Calculated properties

Formula, Space group, Method, Average Bader volume of Ag [Å³], Average Bader volume of In [Å³], Average Bader volume of F [Å³]
Ag1 F4 In1, "C2/c, no. 15", r2SCAN meta-GGA, 19.5, 11.6, 13.8